Computed values

With r2SCAN meta-GGA, we obtain for Mg<sub>3</sub>Pd<sub>4</sub>Ga (space group I4/mmm, #139) an imaginary part of the interband dielectric function at 0.5 eV of 60, an imaginary part of the interband dielectric function at 0.75 eV of 23, an imaginary part of the interband dielectric function at 1 eV of 11, an imaginary part of the interband dielectric function at 1.25 eV of 6.9, an imaginary part of the interband dielectric function at 1.5 eV of 5.3 and an imaginary part of the interband dielectric function at 2 eV of 6.0.
With r2SCAN meta-GGA, we obtain for CrB<sub>4</sub> (space group Immm, #71) an imaginary part of the interband dielectric function at 3 eV of 23 and an imaginary part of the interband dielectric function at 5 eV of 10.
Calculations on YIrH<sub>5</sub> (space group Immm, #71) with r2SCAN meta-GGA yield an imaginary part of the interband dielectric function at 3 eV of 1.6 and an imaginary part of the interband dielectric function at 5 eV of 8.6.
With r2SCAN meta-GGA, we obtain for YAuGe (space group P-62m) an imaginary part of the interband dielectric function at 3 eV of 21 and an imaginary part of the interband dielectric function at 5 eV of 7.0.
With r2SCAN meta-GGA, we obtain for Mg<sub>2</sub>Pd<sub>2</sub>In (space group Fdd2, #43) an imaginary part of the interband dielectric function at 3 eV of 7.8 and an imaginary part of the interband dielectric function at 5 eV of 5.0.
With r2SCAN meta-GGA, we obtain for MgFeRhPt (space group F-43m, #216) an imaginary part of the interband dielectric function at 0.5 eV of 34, an imaginary part of the interband dielectric function at 0.75 eV of 24, an imaginary part of the interband dielectric function at 1 eV of 24, an imaginary part of the interband dielectric function at 1.25 eV of 28, an imaginary part of the interband dielectric function at 1.5 eV of 27 and an imaginary part of the interband dielectric function at 2 eV of 22.
With r2SCAN meta-GGA, we obtain for CuIn<sub>2</sub> (space group Fm-3m, #225) an imaginary part of the interband dielectric function at 0.5 eV of 36, an imaginary part of the interband dielectric function at 0.75 eV of 37, an imaginary part of the interband dielectric function at 1 eV of 16, an imaginary part of the interband dielectric function at 1.25 eV of 12, an imaginary part of the interband dielectric function at 1.5 eV of 12 and an imaginary part of the interband dielectric function at 2 eV of 45.
With r2SCAN meta-GGA, we obtain for ScSe (space group P63/mmc) an imaginary part of the interband dielectric function at 3 eV of 2.1 and an imaginary part of the interband dielectric function at 5 eV of 7.3.
With r2SCAN meta-GGA, we obtain for BaCu<sub>2</sub>As<sub>2</sub> (space group P4/mmm, #123) an imaginary part of the interband dielectric function at 0.5 eV of 30, an imaginary part of the interband dielectric function at 0.75 eV of 21, an imaginary part of the interband dielectric function at 1 eV of 11, an imaginary part of the interband dielectric function at 1.25 eV of 7.8, an imaginary part of the interband dielectric function at 1.5 eV of 5.9 and an imaginary part of the interband dielectric function at 2 eV of 6.6.
With r2SCAN meta-GGA, we obtain for Pd<sub>2</sub>Pt<sub>2</sub>Cu (space group R-3m, #166) an imaginary part of the interband dielectric function at 0.5 eV of 164, an imaginary part of the interband dielectric function at 0.75 eV of 84, an imaginary part of the interband dielectric function at 1 eV of 70, an imaginary part of the interband dielectric function at 1.25 eV of 42, an imaginary part of the interband dielectric function at 1.5 eV of 32 and an imaginary part of the interband dielectric function at 2 eV of 19.
Calculations on TiZnSb (space group P4/nmm, #129) with r2SCAN meta-GGA yield an imaginary part of the interband dielectric function at 3 eV of 20 and an imaginary part of the interband dielectric function at 5 eV of 18.
With r2SCAN meta-GGA, we obtain for MoCoP (space group P-62m, #189) an imaginary part of the interband dielectric function at 0.5 eV of 53, an imaginary part of the interband dielectric function at 0.75 eV of 34, an imaginary part of the interband dielectric function at 1 eV of 47, an imaginary part of the interband dielectric function at 1.25 eV of 41, an imaginary part of the interband dielectric function at 1.5 eV of 34 and an imaginary part of the interband dielectric function at 2 eV of 24.
Calculations on TiV<sub>8</sub>W<sub>3</sub> (space group P3m1, #156) with r2SCAN meta-GGA yield an imaginary part of the interband dielectric function at 3 eV of 21 and an imaginary part of the interband dielectric function at 5 eV of 16.
Calculations on Y<sub>2</sub>Co<sub>2</sub>IrB<sub>6</sub> (space group Cmmm, #65) with r2SCAN meta-GGA yield an imaginary part of the interband dielectric function at 0.5 eV of 59, an imaginary part of the interband dielectric function at 0.75 eV of 46, an imaginary part of the interband dielectric function at 1 eV of 31, an imaginary part of the interband dielectric function at 1.25 eV of 29, an imaginary part of the interband dielectric function at 1.5 eV of 25 and an imaginary part of the interband dielectric function at 2 eV of 23.
Calculations on MnRuIrSi (space group F-43m) with r2SCAN meta-GGA yield an imaginary part of the interband dielectric function at 3 eV of 17 and an imaginary part of the interband dielectric function at 5 eV of 13.
With r2SCAN meta-GGA, we obtain for B2 YCd (space group Pm-3m) an imaginary part of the interband dielectric function at 0.5 eV of 3.7, an imaginary part of the interband dielectric function at 0.75 eV of 2.7, an imaginary part of the interband dielectric function at 1 eV of 12, an imaginary part of the interband dielectric function at 1.25 eV of 22, an imaginary part of the interband dielectric function at 1.5 eV of 19 and an imaginary part of the interband dielectric function at 2 eV of 16.